Simulation summary

CH3NCH adsorbed on the Mo(321) surface by rev-vdW-DF2 → minimum adsorbate–surface C–Mo distance 2.17 Å, minimum adsorbate–surface N–Mo distance 2.17 Å, internal C-H bond length of the adsorbate 1.10 Å, maximum C–N bond distance in the adsorbate 1.48 Å